Simulation summary

Q: What does r2SCAN+rVV10 give for the In3SbTe2(001) surface in Immm, No. 71 (top layer a half layer of InSb, then In)?
A: The outer atoms move out from slab middle (In) is -0.25 Å and the outer atoms move out from slab middle (Sb) is 0.07 Å.

Q: What does r2SCAN meta-GGA give for the Cs2RbBiF6(100) surface in Fm-3m, No. 225 (top layer a half layer of Cs, then F)?
A: The outer atoms move out from slab middle (Cs) is -0.68 Å.

Q: What does r2SCAN meta-GGA give for the Na2BaMg(PO4)2(10-10) surface in P-3, No. 147 (top layer O, then NaPO)?
A: The outer atoms move out from slab middle (O) is -0.33 Å.

Task: estimate the r2SCAN+U result for a (10-1) slab of Mn2O(BO3) in P21/c, No. 14 (top layer O (out of Mn2O3B), then Mn2O2B (out of Mn2O3B) and O).
Answer: outer atoms move out from slab middle (O) -0.28 Å